Simulation summary

ordered Mg₂Sn₀.₅Ge₀.₅ (R3̄m, No. 166) | HSE06 + SOC | undoped carriers of each sign (300 K): 5.9e+17 per cm³ | undoped carriers of each sign (600 K): 7.3e+18 per cm³ | undoped carriers of each sign (900 K): 2.5e+19 per cm³
stannite Cu₂CdSiTe₄ | r²SCAN + SOC (remark: The undoped crystal's own electrons and holes change the coefficient by 10 μV/K or more up to 10¹⁸ per cm³ at 600 K and up to 10¹⁹ at 900 K, and the second set's often at heavier doping and lower temperature too. Those values hang on the gap, and on giving electrons and holes the same relaxation time. r2SCAN usually makes a gap too narrow. HSE06 gives these bands a gap of 1.10 eV) | undoped carriers of each sign (300 K): 7.9e+13 per cm³ | undoped carriers of each sign (600 K): 8.7e+16 per cm³ | undoped carriers of each sign (900 K): 1.3e+18 per cm³
vacancy-ordered double perovskite rubidium hexabromopalladate(IV) | r²SCAN + SOC (remark: The undoped crystal's own electrons and holes change the coefficient by 10 μV/K or more up to 10¹⁹ per cm³ at 600 K and up to 10²⁰ at 900 K, and the second set's often at heavier doping and lower temperature too. Those values, of which some even have their sign reversed, hang on the gap, and on giving electrons and holes the same relaxation time. r2SCAN usually makes a gap too narrow. HSE06 gives these bands a gap of 1.22 eV) | undoped carriers of each sign (300 K): 1.9e+15 per cm³ | undoped carriers of each sign (600 K): 1e+18 per cm³ | undoped carriers of each sign (900 K): 1.1e+19 per cm³
Sr₃P₄ (Fdd2, No. 43) | r²SCAN + SOC (remark: The undoped crystal's own electrons and holes change the coefficient by 10 μV/K or more up to 10¹⁸ per cm³ at 900 K, and the second set's often at heavier doping and lower temperature too. Those values hang on the gap, and on giving electrons and holes the same relaxation time. r2SCAN usually makes a gap too narrow. HSE06 gives these bands a gap of 1.49 eV) | undoped carriers of each sign (600 K): 6.5e+15 per cm³ | undoped carriers of each sign (900 K): 4.4e+17 per cm³